PBEsol run on Ca6Ge2O (Fm-3m) finished: G_VRH = 39.83 GPa, E_VRH = 92.38 GPa, c11 = 92.95 GPa, c12 = 21.36 GPa, c44 = 42.78 GPa
MACE-MPA-0 (machine-learned potential) run on Hf2GaN (R3m) finished: G_VRH = 76.74 GPa, E_VRH = 194.9 GPa, c11 = 229.9 GPa, c12 = 81.71 GPa, c13 = 101.6 GPa, c33 = 244.1 GPa
PET-OMAD-S (machine-learned potential) run on tetragonal BaCuAl6 (No. 123) finished: G_VRH = 38.04 GPa, E_VRH = 94.73 GPa, c11 = 107.5 GPa, c12 = 26.82 GPa, c13 = 44.21 GPa, c33 = 115.5 GPa
PBEsol run on orthorhombic Hf5TiIn2 (No. 21) finished: G_VRH = 61.94 GPa, E_VRH = 157.0 GPa, Γ-point frequency of the computational cell's topmost phonon branch = 212.0 cm-1, ΔH_mix relative to Ti3In (I4/mmm) and Hf3In (I4/mmm) = 15.64 meV/atom, isotropic Poisson ratio (VRH) = 0.268, longitudinal wave velocity of the polycrystalline aggregate = 4.063 km s⁻¹
PET-OMAD-S (machine-learned potential) run on GaAlPSb (P-4m2) finished: G_VRH = 33.76 GPa, E_VRH = 85.97 GPa, c11 = 116.1 GPa, c12 = 26.33 GPa, c13 = 47.43 GPa, c33 = 94.12 GPa
PET-MAD-S 1.6 (machine-learned potential) run on monoclinic Ca3La3As2PS3 (No. 8) finished: G_VRH = 37.16 GPa, E_VRH = 91.01 GPa, Γ-point frequency of the computational cell's topmost phonon branch = 244.7 cm-1, ΔH_mix relative to CaLaAsS (R3m) and CaLaPS (R3m) = -0.429 meV/atom, isotropic Poisson ratio (VRH) = 0.225, longitudinal wave velocity of the polycrystalline aggregate = 4.964 km s⁻¹
PET-OMAD-S (machine-learned potential) run on monoclinic W2SiGe (No. 10) finished: G_VRH = 68.34 GPa, E_VRH = 183.8 GPa, isotropic Poisson ratio (VRH) = 0.345, longitudinal wave velocity of the polycrystalline aggregate = 4.702 km s⁻¹, polycrystalline transverse sound velocity = 2.287 km s⁻¹, Debye temperature (elastic) = 311.0 K
Stillinger-Weber (force field) run on orthorhombic Cd5SeTe4 (No. 44) finished: G_VRH = 21.51 GPa, E_VRH = 55.57 GPa, isotropic Poisson ratio (VRH) = 0.292, longitudinal wave velocity of the polycrystalline aggregate = 3.533 km s⁻¹, polycrystalline transverse sound velocity = 1.916 km s⁻¹, Debye temperature (elastic) = 199.2 K
PET-OMAD-S (machine-learned potential) run on trigonal Zr2HfC2N (No. 164) finished: G_VRH = 156.6 GPa, E_VRH = 382.8 GPa, c11 = 430.2 GPa, c12 = 118.5 GPa, c13 = 141.9 GPa, c33 = 403.8 GPa
PBEsol run on Ba2Cu2STeSe (Cm) finished: G_VRH = 23.99 GPa, E_VRH = 61.98 GPa, Γ-point frequency of the computational cell's topmost phonon branch = 272.3 cm-1, ΔH_mix relative to Ba2Cu2SSe2 (C2/m) and Ba2Cu2STe2 (C2/m) = 7.158 meV/atom, isotropic Poisson ratio (VRH) = 0.292, longitudinal wave velocity of the polycrystalline aggregate = 3.659 km s⁻¹
SevenNet-0 (machine-learned potential) run on Zn2PbO4 (Fd-3m) finished: G_VRH = 30.50 GPa, E_VRH = 85.01 GPa, c11 = 149.2 GPa, c12 = 125.2 GPa, c44 = 55.88 GPa, isotropic Poisson ratio (VRH) = 0.394
PET-OMat-S (machine-learned potential) run on LiIn5 (P4/mmm) finished: G_VRH = 8.16 GPa, E_VRH = 22.62 GPa, c11 = 50.96 GPa, c12 = 24.27 GPa, c13 = 26.74 GPa, c33 = 40.02 GPa
PET-OMat-S (machine-learned potential) run on CaAgGaAl2 (I4mm) finished: G_VRH = 33.44 GPa, E_VRH = 85.36 GPa, c11 = 91.87 GPa, c12 = 38.48 GPa, c13 = 50.60 GPa, c33 = 119.1 GPa
PET-OMAD-S (machine-learned potential) run on tetragonal Hf2TiC3 (No. 139) finished: G_VRH = 165.5 GPa, E_VRH = 400.9 GPa, c11 = 447.7 GPa, c12 = 162.0 GPa, c13 = 86.58 GPa, c33 = 517.7 GPa
PET-OMAD-S (machine-learned potential) run on monoclinic Ti2Nb4N3 (No. 8) finished: G_VRH = 104.6 GPa, E_VRH = 270.3 GPa, isotropic Poisson ratio (VRH) = 0.293, longitudinal wave velocity of the polycrystalline aggregate = 6.966 km s⁻¹, polycrystalline transverse sound velocity = 3.772 km s⁻¹, Debye temperature (elastic) = 535.9 K
PBEsol run on AgTlSnCl5F (P1) finished: G_VRH = 4.44 GPa, E_VRH = 11.87 GPa, Γ-point frequency of the computational cell's topmost phonon branch = 463.8 cm-1, ΔH_mix relative to AgTlSnF6 (P312) and AgTlSnCl6 (P312) = -11.57 meV/atom, isotropic Poisson ratio (VRH) = 0.337, longitudinal wave velocity of the polycrystalline aggregate = 2.052 km s⁻¹